## YIr6Ge4 (space group P-6m2)
r2SCAN results
imaginary dielectric function ε$_{2}$ (interband only) at 0.5 eV: 34
imaginary dielectric function ε$_{2}$ (interband only) at 0.75 eV: 32
imaginary dielectric function ε$_{2}$ (interband only) at 1 eV: 28
imaginary dielectric function ε$_{2}$ (interband only) at 1.25 eV: 26
imaginary dielectric function ε$_{2}$ (interband only) at 1.5 eV: 22
imaginary dielectric function ε$_{2}$ (interband only) at 2 eV: 19

## C$_{15}$H$_{16}$O$_{2}$S$_{2}$ (space group P$\bar{1}$)
r2SCAN+rVV10 results
formation energy per atom: -0.13 eV atom⁻¹

## Ag8 Cu1 (space group Immm)
r2SCAN results
N(E$_{F}$): 0.26 per eV per atom

## Mn2O3 (space group R-3)
r2SCAN+U results
average electron effective mass: 1.70 mₑ